HSE06 hybrid DFT run on theta-Al2O3, N–Hf complex (N_O–Hf_Al), most stable geometry for each charge state (remark: not checked against measurements) finished: relaxation volume for q = -1, E_F at the VBM = 14.5 Å^3, relaxation volume in charge state -1 with the Fermi level at the conduction band minimum = 7.2 Å^3